Computed values

Q: What does ωB97M-V//r²SCAN+rVV10 give for Zr(NMe2)4 adsorbed on 4H-SiC(0001), with one H on each top Si atom (intact molecule, surface coverage 1.02 nm^-2) (remark: not checked against measurements)?
A: The adsorption energy (negative if bound) is -0.78 eV.

Task: estimate the LAK on r²SCAN geometries result for an In atom (neighbours O at 2.09, 2.10, 2.11, 2.20 and 2.26 Å; nearest metal In at 3.24 Å; 5.76 Å from the defect) at an O vacancy holding one H (charge 0; as H on metal; the missing O was bonded to 2 Ga and 1 Zn; nearest metals Ga at 1.7 Å, Ga at 1.9 Å, Zn at 2.6 Å, Ga at 3.0 Å and Ga at 3.2 Å) in amorphous In-Ga-Zn oxide (In:Ga:Zn = 1:2:1) (remark: a learned potential made the glass; it may ionize in a larger cell; this form is never the stable one in HSE06).
Answer: atomic s spin population ρs in the PAW sphere 0.006 electrons, np↑ − np↓ within the atomic PAW sphere 0.002 electrons and d-orbital spin population in the atom's PAW sphere 0.001 electrons

Task: estimate the r2SCAN result for an O atom (bonded to 4 In; 3.40 Å from the defect) at interstitial H (charge +1; as a hydroxyl; nearest metals Ga at 2.7 Å, In at 2.7 Å, In at 2.8 Å, In at 2.9 Å and In at 3.0 Å) in a-In–Ga–Zn–O with cation ratio In:Ga:Zn = 4:1:1 (remark: not checked against measurements; a learned potential made the glass; includes a lasting rearrangement of the glass; without the cell's charged background, about 0.2 eV higher per unit of positive charge; with the core hole its sign may differ).
Answer: initial-state oxygen 1s core-electron binding energy minus its mean value in the film without defects 0.32 eV and O 1s BE shift (initial state only, same atom, defective minus pristine) 0.45 eV

Q: What does r²SCAN+rVV10 give for the reaction 1/2 F2(g) → F(surface) on initially bare GaAs(110), after adsorbing 4.4 F per nm² (1.35 nm² cell) (remark: this method missed its lab check on metals; a rebuilt layer, which a real surface needn't reach)?
A: The mean reaction energy between zero coverage and this coverage is -3.53 eV and the avg. reaction energy, initial coverage 3.0 nm⁻², final coverage as stated is -3.31 eV.

Q: What does HSE06 on r²SCAN geometries give for In on Si's site at the Frank partial of vacancy type in Si (space group Fd-3m) (Burgers vector 1/3⟨111⟩, line along ⟨110⟩, fault plane (111), core structure: 5/7 ring, with every atom fourfold, one defect per 15.4 Å of line) (remark: the same calculation in r2SCAN missed its lab check)?
A: The defect–dislocation binding energy at EF = EV + 0.17 eV, positive for attraction is 1.97 eV and the defect–dislocation binding energy at EF = EV + 0.92 eV, positive for attraction is 1.04 eV.

Q: What does G0W0@r²SCAN + r²SCAN relaxation energies give for silver incorporated on the tantalum sublattice in Ta3N5 (space group No. 63) (8f position, CN = 6 (N), average neighbour distance 2.09 Å) (remark: less sure for a partly filled d or f shell; a charge may not be stable; not converged with the cell's size; not checked against measurements)?
A: The (2−/3−) triple acceptor level above the valence band is 1.24 eV and the (3−/4−) transition level above the valence band is 1.43 eV.

Task: estimate the ωB97M-V/C-PCM//B3LYP-D4 result for the breaking of the silicon-silicon bond in SiH(SiH3)2-SiH3 (a molecular model of silicon) by HF under aqueous conditions (direct mechanism with no adduct intermediate, 2 additional explicit waters, etchant concentration 1 mol/L) (remark: this method missed its lab check; the change with temperature is unreliable).
Answer: log10 of the reaction rate per bond in 1/s from the Eyring equation at 80 °C with 1 M etchant -10.9

Task: estimate the r²SCAN+rVV10 result for Hf(NMe2)4 adsorbed on bare tetragonal SrTiO3(001), SrO-ended (intact molecule, surface coverage 0.83 nm^-2) (remark: not checked against measurements; the real surface's reconstruction is left out).
Answer: adsorption energy (negative if bound) -3.00 eV

Task: estimate the RPBE//r²SCAN+rVV10 result for the etch step *AlF + HF(g) → *AlF-F + H (on 1 O), where F is shared with Al (HF splitting its H-F bond; once the site has reacted with 1 HF) on bare α-Al2O3(1-102) (1.22 nm² cell) (remark: not checked against measurements).
Answer: reaction energy from separated reactants to product -1.18 eV

Task: estimate the r²SCAN+rVV10 result for the band of the skeletal bend at C bonded to three C and Ru (the higher in wavenumber of 2 such; one mode per cell) at the reacting site after the step N-H* + Ru(EtCp)(dmpd) → N-Ru(EtCp)* + Hdmpd (dmpd = 2,4-dimethylpentadienyl) on (0001) face of beta-Si3N4 carrying 6.0 NH2 sites and 6.0 NH sites per nm² (lateral cell size 1.5 nm²) (remark: such values missed their lab check in r2SCAN+rVV10; the product may have lower forms).
Answer: harmonic wavenumber 644 1/cm

Q: What does r2SCAN give for H interstitial in an amorphous In-Si mixed oxide (In:Si = 5:1 by moles of metal) (electron chemical potential at the CBM, ½H2 as the reservoir) (remark: a learned potential made the glass; the activation energy is too high, to judge by measurements on In-Ga-Zn oxides)?
A: The standard deviation across samples of the minimum formation energy plus long-range diffusion barrier, charge +1 is 0.13 eV.

Task: estimate the HSE06 ΔSCF on r²SCAN+rVV10 geometries result for an I atom (bonded to Hf; accepting an H bond from N; one of 3 alike) of intact adsorbed HfI4 on amorphous Si2N2O with 1.7 NH2, 3.4 OH and 3.4 NH per nm² (coverage 0.85 per nm²) (remark: its lab check passed, but had no case like this; one small patch, and a learned potential made the glass; the surface is metastable, as it has a lower form; a bond of the surface opens).
Answer: I 3d5/2 binding energy (referenced to the vacuum level of the adsorbate-free surface, calibrated to one measured line) 623.79 eV